DFT results

* aluminum chloride (R-3), 2D sheet, 4 layers: r2SCAN+D3(BJ) computed E_gap 6.12 eV
* V2S3 (R-3c), (10-11) surface, 7.0 Å film: DFT-PBEsol (remark: doubtful) computed E_gap 0.00 eV
* MgHg4Te5 (R3m), (010) slab, 9.2 Å film: DFT-HSE06 computed E_gap 1.57 eV
* TiNbMo4 (Cmmm), (010) surface, 14.3 Å film: r2SCAN+SOC computed E_gap 0.00 eV
* Cu3Sn, (111) film, about 9 Å thick, with Al for the outermost Sn: DFT-r2SCAN computed E_gap 0.00 eV
* BaAg2SnS2Se2 (C2), (100) slab, 12.3 Å film: vdW-DF-C09 computed E_gap 0.85 eV
* BeCdSn2As4 (I-42m): DFT-HSE06 computed E_gap 0.63 eV
* Sc4PtIn3 (P4/mmm), (110) surface, 9.1 Å film: AM05 computed E_gap 0.00 eV
* YAgSeTe (C2/m): DFT-r2SCAN computed E_gap 1.92 eV
* K2PtSb2 (Cmcm), (100) slab, 13.8 Å film: DFT-HSE06 (remark: doubtful: the cells may differ in a second way, such as a distortion that only some of them made, so their differences needn't come from the stated change) computed E_gap 1.30 eV
* BaBi2O6 (Fddd), (010) slab, 6.1 Å film: DFT-HSE06 computed E_gap 2.81 eV; vs expt.: bulk BaBi2O6 (P-31m): optical gap 1.93 eV (diffuse reflectance)
* HfTeSe4 (C2/m), 2D sheet, 3 layers: optB88-vdW computed E_gap 0.75 eV